Simulation summary

TiI/C54-TiSi2(111) (Si-terminated) / r²SCAN+rVV10//rev-vdW-DF2 (remark: the same calculation in rev-vdW-DF2 missed its lab check) / E_f [reference phases: Ti(s), HI(g), H2(g)]: -2.57 eV
elementary step Al(CH2CHCH2)Cl* → Al(CH2CHCH2)* + Cl* at the Al/Rh-terminated (110) surface of RhAl / RPBE//rev-vdW-DF2 / activation energy from the adsorbed reactant: 0.48 eV
P_Al at the Σ5 (310)[001] STGB of CsCl-type RuAl, one solute atom per 0.84 nm² / RPBE (remark: not checked against measurements) / Δ(2γ_int) per solute atom in the Rice-Wang model, solute at its most stable site on either fracture surface (negative = embrittling): -0.01 eV
reactant complex of the gas-phase reaction Hf(CH3)2Cp2 + Si(OH)(CH3)(OSiH3)2 → Hf(OSi(CH3)(OSiH3)2)(CH3)2Cp + CpH, singlet; second reactant: a molecular model of a silanol beside a methyl; surface modeled: a low-k organosilicate / ωB97X-D3(BJ) / r_Hf–C (bond cleaved in the reaction): 2.49 Å / Hf-C Mayer bond order (bond broken by the reaction): 1.77 / r_H–O (bond cleaved in the reaction): 0.97 Å / H-O Mayer bond order (bond broken by the reaction): 0.86 / Hf-O bond distance (bond that forms during the reaction): 3.69 Å / MBO of the Hf–O bond that forms in the reaction: 0.06
amorphous InGaZnO4 cooled from the melt at 270 K/ps, O atom (of those within 4 Å) whose 1s level changes most at an O vacancy (charge 0) / r²SCAN with a full core hole (remark: such values missed their lab check; a learned potential made the glass; some sites aren't minima in HSE06; some sites include a lasting rearrangement of the glass) / O K-edge absorption centroid shift relative to the same atom without the defect, averaged over 16 sites: -0.05 eV / O K-edge XANES centroid shift vs. the same atom without the defect (min of 16 sites): -0.41 eV / shift of the intensity-weighted mean energy of the oxygen K-edge absorption from the same atom's defect-free value, maximum over 16 sites: 0.26 eV / standard deviation (1σ) of the O K-edge absorption centroid shift over 16 sites: 0.18 eV
unsupported (100) nanosheet comprising 6 cationic layers of orthorhombic Pca21-ZrO2, polar axis c, with 1 × (O added as a peroxide) on each face per 26 Å² cell / HSE06 on r²SCAN+rVV10 geometries (remark: not checked against measurements; it may have no barrier to the lower form; only metastable) / E_surf (mean of both faces, relative to the crystal and free O2 at 0 K): 1.51 J/m^2 / relative energy (references: bulk monoclinic P21/c and free O2, 0 K): 467.0 meV per cation / ΔE_rxn for bare film + O2 → surface peroxide, per O added (negative if exothermic): 0.220 eV / vacuum-level difference ΔE_vac between the two sides (absolute value): 0.00 eV / ionisation energy minus that of the adsorbate-free film (taken from the bulk valence band edge, mean of both sides): -0.09 eV
amorphous SiO2 surface bearing 4.1 OH groups per nm², reaction [C2H3O2]* + TiCl4 → Cl* + [C2H3O2]TiCl3 at a full inhibitor layer of acetic acid (bound by AcOH + OH* → C2H3O2* + H2O; 3.4 per nm²), less one molecule per cell,, 1.45 nm² cell, gas at 10 Pa / transition-state theory on r²SCAN+rVV10 (remark: not checked against measurements; an unconfirmed saddle; one patch of a glass that a learned potential made; the slab has a lower form; with estimated vibrations) / log10(A / s⁻¹) for the reaction from the adsorbed state at 250 °C: 13.1 / log10(k/s⁻¹) from the adsorbed state at 250 °C: -1.2
Nb-doped 2H-MoSe2 monolayer (free-standing) with Nb replacing Mo and a neighbouring adsorbed H atom / rev-vdW-DF2 (remark: the same atoms are lower as another defect; such values missed their lab check) / (0/-) acceptor level above the valence band: 1.69 eV / (0/-) acceptor level below the conduction band: -0.19 eV / absolute (0/-1) transition level (vacuum level = 0): -3.85 eV
Ni(acac)2 adsorbed on Al/Ni-terminated NiAl(110) precovered with 2.4 CH3 per nm², 1.64 nm² cell, acac: acetylacetonate / RPBE//rev-vdW-DF2 (remark: the same calculation in rev-vdW-DF2 missed its lab check on clean surfaces) / adsorption energy E_ads (negative = bound): 0.38 eV / coverage-induced change in adsorption energy from the clean surface (positive if weaker): 0.32 eV
unsupported (011) nanosheet comprising 8 cationic layers of orthorhombic Pca21-Hf0.5Zr0.5O2, polar axis c, Hf and Zr in alternate planes, with 2 H2O taken up on each face and 1 × (H⁺ taken off on the positive face and H⁺ added on the negative face) per 37 Å² cell / r²SCAN+rVV10 (remark: not checked against measurements) / average bond length d_avg in cation layer 1 counted from the face on the positive side of the polarization: 2.080 Å / average bond length d_avg in cation layer 2 counted from the face on the positive side of the polarization: 2.143 Å / average bond length d_avg in cation layer 3 counted from the face on the positive side of the polarization: 2.140 Å / average bond length d_avg in cation layer 4 counted from the face on the positive side of the polarization: 2.139 Å / average bond length d_avg in cation layer 5 counted from the face on the positive side of the polarization: 2.139 Å / average bond length d_avg in cation layer 6 counted from the face on the positive side of the polarization: 2.141 Å
4H-SiC, P substitutional on C, 4H polytype, quasi-cubic (k) C site, charge +1, no free-carrier scattering, averaged over directions / r²SCAN + T-matrix and Boltzmann transport (remark: this method missed its lab check on dopants that give free carriers; the defect's scattering is probably a little low) / number density of defects degrading the 300 K lattice thermal conductivity by 10%: 1.3e+19 cm^-3 / number density of defects degrading the 300 K lattice thermal conductivity by 50%: 3.7e+20 cm^-3
an isolated pair of neutral Fe and Cs atoms, lowest electronic state found, head-on collision, by centre-of-mass energy / scalar-relativistic MP2 (remark: not checked against measurements; less sure, as one determinant describes the pair poorly; far from CCSD(T), as second order isn't enough) / classical turning point at 3 eV: 1.883 Å
Ce-doped InGaZnO4 (R3m, 25% of In sites substituted, 3.1×10²¹ cm⁻³), crystal with Ga and Zn in separate layers, periodic array of neutral dopants, at the undoped r2SCAN lattice, no spin-orbit coupling / LAK on r²SCAN geometries (remark: not checked against measurements; dopant states pin the Fermi level, so the carrier count is an estimate) / dopant-induced VB edge shift (host-core reference): -0.001 eV / remaining spectral weight at the top of the valence band: 98 % / projection of the VBM state onto Ce: 0.2 % / minority-spin VBM minus majority-spin VBM: 0.001 eV / ΔEC on doping (host-core aligned): 0.318 eV / unfolded spectral weight of the conduction band minimum: 87 %
amorphous Ga2O3, O atom (bonded to 3 Ga; 2.92 Å from the defect) at an O vacancy holding one H (charge +1; as H on metal; the missing O was bonded to 3 Ga; nearest metals Ga at 1.8 Å, Ga at 2.0 Å, Ga at 2.3 Å, Ga at 3.1 Å and Ga at 3.2 Å) / LAK on r²SCAN geometries (remark: such values missed their lab check; a learned potential made the glass) / electric quadrupole coupling constant C_Q of the O-17 nucleus: 5.19 MHz
the aqueous conversion of [ScF3(H2O)3] (octahedral, singlet) to [ScF3(H2O)4] (pentagonal bipyramidal, singlet), balanced by liquid water / r²SCAN-D4/SMD//B3LYP-D4 with no outer waters (remark: not checked against measurements) / change in standard Gibbs free energy at 25 °C: 23.0 kJ mol⁻¹
pristine W(110), reaction Hf(OiPr)4 → C12H27HfO4* + H* (by C-H scission; Hf(OiPr)4 = tetraisopropoxohafnium) at a full inhibitor layer of butanethiol (bound by BuSH → C4H9* + S* + ½ H2; 2.7 per nm²), less one molecule per cell,, 1.48 nm² cell / r²SCAN+rVV10 (remark: an unconfirmed saddle; the inhibitors move aside, over an unknown barrier) / length of the reacting C–H bond in the transition-state structure: 1.44 Å / length of the reacting C–W bond in the transition-state structure: 2.44 Å / length of the reacting H–W bond in the transition-state structure: 1.83 Å
OH⁻-induced rupture of the Si–Cl bond of SiH3-Cl in aqueous media, 3 further explicit waters, etchant at 1 mol/L, direct path with no adduct / LC-ωPBE-D3(BJ)/SMD//B3LYP-D4 (remark: this method missed its lab check) / Gibbs free energy of the reactant complex relative to the separated reactants at 25 °C: 33.5 kJ mol⁻¹ / ΔG of the product complex vs. separated reactants (25 °C): -81.3 kJ mol⁻¹
gas-phase dissociative electron attachment e⁻ + SnMeBr3 → SnBr3 + CH3⁻ / B2GP-PLYP-D3(BJ)//ωB97X-D3(BJ) (remark: not checked against measurements) / thermochemical threshold at 0 K: 2.76 eV
CaPdSn2 in Cmcm, r2SCAN structure, axes a < c < b / r²SCAN + Boltzmann transport with a constant relaxation time (remark: this method missed its lab check on Hall coefficients for a constant mean free path; a component's sign depends on the scattering that is assumed) / ordinary Hall coefficient for B ∥ a and ωcτ ≪ 1 at 295 K (RH < 0 for electrons): 1.93 ×10⁻¹⁰ m³/C / 295 K ordinary Hall coeff. (low field, B along b, − for electrons, + for holes): 3.72 ×10⁻¹⁰ m³/C / ordinary weak-field Hall coefficient at 295 K with the field along the c axis (negative for electron-like carriers): 4.69 ×10⁻¹⁰ m³/C / ordinary Hall coefficient R0 in the weak-field limit at 295 K, averaged over directions (negative for electron-like carriers): 3.44 ×10⁻¹⁰ m³/C
amorphous MoO3 with an OH density of 4.1 nm⁻², as a model of native Mo oxide, reaction Ru(tmm)(CO)3 → Ru(tmm)(CO)2* + CO (Ru(tmm)(CO)3 = tricarbonyl(trimethylenemethane)ruthenium) at a full inhibitor layer of (dimethylamino)trimethylsilane (bound by SiMe3(NMe2) + H* → SiC3H9* + C2H7N; 2.7 per nm²), less one molecule per cell,, 1.46 nm² cell, gas at 10 Pa / transition-state theory on r²SCAN+rVV10 (remark: not checked against measurements; a structure isn't fully relaxed; from a constrained structure, not a true saddle; one patch of a glass that a learned potential made; with estimated vibrations) / log10(A / s⁻¹) for the reaction from the adsorbed state at 250 °C: 13.5 / log10(k/s⁻¹) from the adsorbed state at 250 °C: -4.9
elementary step N2H4* → NH2NH* + H* on EtCp-covered Ru(0001) (1.9 EtCp nm⁻²), 1.59 nm² cell / RPBE//rev-vdW-DF2 (remark: the clean surface's cell may differ in width) / transition-state destabilization relative to the clean surface, both energies referenced to the gas (positive = less stable): 1.01 eV
gas-phase reaction Al(CH3CH(CH3)O)(CH3)2 + Si(OH)3(Si(OH)3) → Al(Si(OH)3)(CH3)2 + Si(OH)3(OCH(CH3)2), second reactant: a molecular model of an oxygen vacancy, which is an Si-Si bond; surface modeled: silica / r²SCAN-D4//ωB97X-D3(BJ) (remark: not checked against measurements; another of the model's groups binds in the highest saddle, which may lie too low) / TS enthalpy at 298 K relative to separated reactants (singlet pathway, step 2 of 2): -28.9 kJ mol⁻¹
an isolated pair of neutral Ne and Cl atoms, lowest electronic state found, the interaction energy over the bare nuclei's repulsion / scalar-relativistic r²SCAN (remark: not checked against measurements) / Coulomb screening function at an internuclear distance of 2.6 Å: 3.31e-05 / Coulomb screening function at an internuclear distance of 2.8 Å: -2.15e-06
GeH(SiH3)F-H + H2O2 reaction (aqueous Ge-H oxidation, cluster model of SiGe), 3 further explicit waters, etchant at 1 mol/L, multistep oxidation / r²SCAN-D4/SMD//B3LYP-D4 (remark: this method missed its lab check; ωB97M-V's barriers for Ge and SiGe are far above those from measured etch rates) / ΔG‡ at 25 °C (maximum rise in G from the reactants or any prior minimum): 96.8 kJ mol⁻¹ / log10 k (Eyring, per bond, k in s⁻¹, 25 °C, 1 M etchant): -4.2